Simulation summary

Crystal  Symmetry  Case  Theory  Remark  m<sub>e</sub>* [m_0]  expt.
rock salt potassium bromide  Fm-3m  -  PBE  -  0.38  electron mass = 0.7 m_e (polaron, cyclotron resonance)
orthorhombic CaMg<sub>3</sub>H<sub>8</sub>  Immm  at 3 gigapascals  PBEsol  -  0.56  -
CLYC (cesium lithium yttrium chloride)  -  uniaxially strained by +2% along [110]  GLLB-SC  -  1.34  -
cubic Li<sub>3</sub>NbS<sub>4</sub>  P-43m  -  r²SCAN  -  1.89  -
monoclinic hafnium dioxide  -  (010)-plane biaxial strain: +0.5%  LDA  -  1.37  -
rhombohedral InGa<sub>2</sub>AlO<sub>6</sub>  R3  uniaxially strained by -0.5% along [1-100]  SCAN  -  0.27  -
AgSbBr<sub>4</sub>  -  2D sheet  LDA  -  0.40  -
NiCO3  R-3c  -  PBEsol  doubtful  5.31  -